We ran CCSD(T)//ωB97X-D3(BJ) on gas-phase formation of the bare Zn⁺ ion via e⁻ + Zn(OAc) → Zn⁺ + OAc + 2e⁻ (remark: not checked against measurements) and found that its E$_{th}$ (thermochemical, 0 K) is 11.62 eV.
We ran HISS on Zr on Si's site in β-Si3N4 (space group P63/m) (net spin 0 μB at charge 0 and 1 μB at charge -1) (remark: such values missed their lab check) and found that its Franck–Condon relaxation energy in charge state 0 after a vertical transition from charge state -1 is 0.91 eV, its Huang-Rhys parameter for charge state 0, from the relaxed geometry of charge state -1 is 18, its effective harmonic phonon energy of the q = 0 potential energy curve in the 0/-1 configuration coordinate diagram is 44 meV, its Franck–Condon relaxation energy in charge state -1 after a vertical transition from charge state 0 is 0.82 eV, its Huang-Rhys parameter for charge state -1, from the relaxed geometry of charge state 0 is 16 and its effective harmonic phonon energy of the q = -1 potential energy curve in the 0/-1 configuration coordinate diagram is 42 meV.
When Ir(CH2CHCH2)3 adsorbed on Si-terminated IrSi(011) (axes b < a < c) is calculated with optB88-vdW//rev-vdW-DF2 (remark: the same calculation in rev-vdW-DF2 missed its lab check on binding energies), the ΔG$_{ads}$ (harmonic approximation, 200 °C, 10 Pa) is -0.90 eV, the ΔG$_{ads}$ (harmonic approximation, 300 °C, 10 Pa) is -0.60 eV and the ΔG$_{ads}$ (harmonic approximation, 400 °C, 10 Pa) is -0.30 eV.
We ran one-shot HSE06 on r2SCAN+rVV10 orbitals and geometries on a freestanding (100)-oriented ZrO$_2$ thin film 6 cation layers thick, cut from the ferroelectric orthorhombic Pca2_1 phase (polar axis ∥ c, adsorbate-free) (remark: not checked against measurements) and found that its γ$_{surf}$ (mean of both faces) is 1.37 J/m2, its ΔE vs. bulk monoclinic (P21/c) is 429.8 meV per cation and its ΔE$_{bulk}$ of the parent phase relative to the m-phase (P21/c) is 62.4 meV per cation.
We ran r2SCAN+rVV10 on the band of the O-H stretch of weakly hydrogen-bonded OH bonded to two Al (2 modes per cell) at the reacting site after the step O-H* + SiCl4 → O-SiCl3* + HCl on OH-terminated α-Al$_2$O$_3$(0001) with 15.3 bridging OH nm⁻² (lateral cell size 1.4 nm²) (remark: such values missed their lab check in r2SCAN+rVV10; the product may have lower forms; rough for a hydrogen-bonded group) and found that its anharmonic vibrational frequency in the Morse approximation is 3619 cm⁻¹.
When SiI adsorbed on Cu(111) is calculated with r2SCAN+rVV10//rev-vdW-DF2 (remark: the same calculation in rev-vdW-DF2 missed its lab check), the formation energy taking SiH$_4$(g), HI(g) and H$_2$(g) as reference states is -1.25 eV.
When the gas-phase reaction e + ZrOF → ZrO + F⁺ + 2e is calculated with ωB97M-V//ωB97X-D3(BJ) (remark: not checked against measurements; a ground state's spin is unsure; spin-contaminated), the E$_{th}$ (thermochemical, 0 K) is 23.71 eV.
When the N_O defect in a-In-Ga-Zn-O with a cation ratio of In:Ga:Zn = 3:1:2 (avg. over sites) is calculated with HISS (remark: a learned potential made the glass; not checked against measurements, and a related check on crystals missed; the sites that gave a value needn't be typical), the reaction energy for filling the oxygen vacancy with ½N$_2$ (charge state 0 → -1, Fermi level at the CBM, negative if favorable) is 0.49 eV and the reaction energy for filling the oxygen vacancy with ½N$_2$ (charge state +2 → -1, Fermi level at the CBM, negative if favorable) is -0.07 eV.